K2CrH5 (P4/mmm); HISS (remark: not the ground state); calculated band gap 4.21 eV
B2 rhodium aluminide, uniaxially strained by +1% along [110]; HSE06 hybrid DFT; calculated band gap 0.00 eV